DFT results

DFT-HSE06 gives Y on the Ag site in chalcopyrite AgInS$_2$ (site fraction 1/8) (remark: doubtful: it includes the strain energy of another functional's geometry) an energy of substitution of -1.15 eV.
rMS-RPBEl predicts that Rh substituting for Co in CuCoGaO4 (Imma) (1 in 4) (remark: not the ground state; doubtful: it includes the strain energy of another functional's geometry) has an energy of substitution of 1.60 eV.
PET-OMAD-S (machine-learned potential) gives Ge substituting for As (site 1 of 3) in Al5As3Sb2 (R3m) (1 in 21) an energy of substitution of 1.23 eV.
DFT-HSE06 gives Au on the Pt site (next to 6 Mg and 3 Sc) in MgScPt (P31m) (site fraction 1/18) an energy of substitution of 1.20 eV.
DFT-PBEsol predicts that Zn on the Pd site (8-fold site) in BaPd$_5$ (P6/mmm) (site fraction 1/30) has an energy of substitution of -0.91 eV.
LAK gives Sn on the Zr site (next to 6 N) in Hf$_2$Zr$_2$CN$_3$ (P3m1) (site fraction 1/8) (remark: doubtful: it includes the strain energy of another functional's geometry) an energy of substitution of 6.58 eV.
SevenNet-0 (machine-learned potential) predicts that Zn on the Ga site (site 1 of 4) in Ga$_4$N$_2$PAs (Pm) (site fraction 1/16) has an energy of substitution of 0.24 eV.
r2SCAN+D3(BJ)-ATM gives a Sn_As center in Cu3K2RbAs2 (R-3m) (1 of 8 replaced) an energy of substitution of 2.19 eV.
DFT-PBEsol gives Br on the S site (site 1 of 2) in BaCu$_2$SnS$_4$ (P3$_1$21) (site fraction 1/12) (remark: doubtful) an energy of substitution of 0.34 eV.
DFT-HSE06 predicts that Mg substituting for Bi (next to 6 Te) in Bi3Te2S (P-3m1) (1 in 18) (remark: doubtful: it includes the strain energy of another functional's geometry) has an energy of substitution of -1.50 eV.
DFT-r2SCAN gives Fe on the Ge site in Ti$_2$GeO$_6$ (C2/c) (site fraction 1/4) (remark: doubtful: it includes the strain energy of another functional's geometry) an energy of substitution of 2.31 eV.
MACE-MPA-0 (machine-learned potential) gives Pb substituting for Al (site 1 of 4) in Al (P31m) (1 in 54) an energy of substitution of 1.52 eV.